{"formula": "In-Ga-O in the amorphous phase (In:Ga at. ratio 1:2)", "case": "Ga atom (neighbours O at 1.79, 1.83, 1.86 and 1.90 Å; nearest metal Ga at 2.92 Å; 2.4 Å from the defect) at interstitial H (charge +1; as a hydroxyl; nearest metals Ga at 2.4 Å, Ga at 2.4 Å, Ga at 3.0 Å, Ga at 3.1 Å and In at 3.4 Å)", "xc": "DFT (r2SCAN)", "remark": "such values missed their lab check; a learned potential made the glass", "⁷¹Ga quadrupole coupling C_Q (eQV_zz/h) [MHz]": -16.0, "asymmetry parameter of the nuclear quadrupole interaction": 0.38}
{"formula": "Ir(C2H4)2(acac) adsorbed on Ir(211) precovered with 7.7 O per nm²", "case": "1.82 nm² cell, acac: acetylacetonate", "xc": "RPBE//rev-vdW-DF2", "remark": "the same calculation in rev-vdW-DF2 missed its lab check on clean surfaces; it may split as it lands", "shift in adsorption energy vs. the clean surface (positive if weaker) [eV]": 0.58}
{"formula": "MgZnO2 in space group Pmc2₁ doped to 1.3×10²¹ cm⁻³ with Nb on the Zn sublattice (6.25% of sites)", "case": "ordered alloy, periodic array of neutral dopants, at the undoped r2SCAN lattice, no spin-orbit coupling", "xc": "DFT (r2SCAN)", "remark": "not checked against measurements", "Fermi level relative to the conduction band minimum [eV]": 1.046}
{"formula": "the aqueous cleavage of the Si-O bond of Si(OH)2F-OSiH3 (a cluster model of SiO2) by HF2⁻", "case": "no further explicit waters, etchant at 1 mol/L, associative path", "xc": "ωB97M-V/SMD//B3LYP-D4", "remark": "this method missed its lab check; with so few waters the separated reactants lie too high, so the etchant seems too reactive", "electronic complexation energy (reactant complex minus separated reactants) [kJ mol⁻¹]": -52.9, "electronic energy of the first saddle point (Si–F bond formation) measured from the separated reactants [kJ mol⁻¹]": -44.4, "ΔE_elec of the intermediate (adduct) vs. separated reactants [kJ mol⁻¹]": -66.5, "E_elec(TS2, Si–O breaking and H transfer) − E_elec(separated reactants) [kJ mol⁻¹]": -30.6, "ΔE_elec of the product complex vs. separated reactants [kJ mol⁻¹]": -84.8}
{"formula": "alpha-Ge", "case": "Ti interstitial (Ti_i), at the measured lattice, charge +2, spin 1, about C3v symmetry, nucleus: Ti with 10 Ge at 2.57 to 2.93 Å, part of the defect and with the most spin", "xc": "PBEsol on HSE06 geometries", "remark": "transition-metal guests' couplings missed their lab check; much of the isotropic part may be the PAW potential's error; the orbital term is left out, and may be large", "isotropic part of the ⁴⁷Ti hyperfine tensor [MHz]": 13.0}
{"formula": "o-HfO2", "sg": "Pca2_1, no. 29", "case": "substitutional La on the Hf site paired with substitutional N on the O site (LaHf–NO), in its lowest form at each charge", "xc": "hybrid DFT (HSE06)", "remark": "the supercell may bias an open shell's anisotropy; not checked against measurements", "formation energy shift per percent of tensile biaxial (001) strain, q = +1, at E_F = E_V [meV/%]": -252, "strain sensitivity of the charged-state formation energy at the VBM, q = +1, uniaxial tensile stress along [100], signed per unit tensile strain [meV/%]": -118}
{"formula": "Ga-Zn-O in the amorphous phase (Ga:Zn at. ratio 1:1)", "case": "O atom (bonded to 2 Ga and 1 Zn; 3.16 Å from the defect) at interstitial H (charge -1; as a hydroxyl; nearest metals Ga at 2.5 Å, Ga at 2.6 Å, Zn at 2.6 Å, Zn at 2.9 Å and Zn at 3.4 Å)", "xc": "HSE06 on r²SCAN geometries", "remark": "such values missed their lab check; a learned potential made the glass; metals trap two of the electrons; includes a lasting rearrangement of the glass", "oxygen-17 quadrupolar coupling C_Q [MHz]": 4.36}
{"formula": "vapor-phase HF addition to WOCl4 producing W(OH)Cl4F", "xc": "ωB97X-D3(BJ)", "Hirshfeld partial charge on the W atom of the first reactant [e]": 0.69, "H–F interatomic distance for the bond undergoing reaction in the second reactant [angstrom]": 0.93, "second-reactant Mayer bond order for the H–F bond that undergoes reaction": 0.97}